AlN [P6₃mc], ordered alloy with Sb substituting for 1 of 8 N atoms, wurtzite, charge-neutral Al₈N₇Sb supercell, space group P3m1, uniaxial tension along [0001], other stress components relaxed by r²SCAN -> transverse strain (perpendicular to the load and to [2-1-10], at 1% tensile strain) -0.2 %, transverse strain (perpendicular to the load and to [2-1-10], at 2.5% tensile strain) -0.4 %, transverse strain (perpendicular to the load and to [2-1-10], at 5% tensile strain) -0.8 %, transverse strain (perpendicular to the load and to [2-1-10], at 7.5% tensile strain) -1.2 %, transverse strain (perpendicular to the load and to [2-1-10], at 8.8% tensile strain) -1.3 %, transverse strain (perpendicular to the load and to [2-1-10], at 9.4% tensile strain) -1.4 %
Al₂O₃ [R3̄c], corundum structure, uniaxial compression along [0001], all other stress components relaxed by r²SCAN -> transverse strain (along [2-1-10], at 0.8% compressive strain) 0.2 %, transverse strain (along [2-1-10], at 2% compressive strain) 0.4 %, transverse strain (along [2-1-10], at 4% compressive strain) 0.8 %, transverse strain (along [2-1-10], at 6% compressive strain) 1.3 %, transverse strain (along [2-1-10], at 8% compressive strain) 1.8 %, transverse strain (along [2-1-10], at 10% compressive strain) 2.3 %
GaN [P6₃mc], wurtzite-type, stretched along [21̄1̄0] with transverse and shear stresses relaxed to zero by r²SCAN -> transverse strain (perpendicular to the load and to [0001], at 27.5% tensile strain) -12.0 %
La₂O₃ [P3̄m1], A-type structure, in tension along [10-10], other stresses relaxed by r²SCAN -> transverse strain (perpendicular to the load and to [-12-10], at 15% tensile strain) -1.4 %, transverse strain (perpendicular to the load and to [-12-10], at 17.5% tensile strain) -1.6 %, transverse strain (perpendicular to the load and to [-12-10], at 20% tensile strain) -2.2 %, transverse strain (perpendicular to the load and to [-12-10], at 22.5% tensile strain) -3.3 %, transverse strain (perpendicular to the load and to [-12-10], at 24% tensile strain) -4.5 %, transverse strain (perpendicular to the load and to [-12-10], at 25% tensile strain) -5.3 %
Si [Fd3̄m], ordered alloy with Sn substituting for 1 of 8 Si atoms, cell formula Si₇Sn, SG P4̄3m, charge 0, tensile axis [111], other σij = 0 by r²SCAN -> transverse strain (perpendicular to the load and to [1-10], at 15% tensile strain) -1.7 %, transverse strain (perpendicular to the load and to [1-10], at 17.5% tensile strain) -1.8 %, transverse strain (perpendicular to the load and to [1-10], at 20% tensile strain) -1.9 %, transverse strain (perpendicular to the load and to [1-10], at 22.5% tensile strain) -2.1 %
MoSi₂ [I4/mmm], C11b crystal, stretched in the [110] direction, cell otherwise free to relax by r²SCAN (remark: past the first instability in r2SCAN) -> transverse strain (perpendicular to the load and to [001], at 27.5% tensile strain) -2.6 %
TiSi₂ [Fddd], C54-type structure, setting with b < a < c, [001] tensile loading, remaining stresses relaxed to zero by r²SCAN (remark: past the first instability in r2SCAN) -> transverse strain (perpendicular to the load and to [100], at 25% tensile strain) -3.5 %
Rh [Fm3̄m], tensile loading in the [110] direction, uniaxial stress state by r²SCAN -> transverse strain (along [001], at 11.2% tensile strain) -5.4 %, transverse strain (along [001], at 12.5% tensile strain) -6.2 %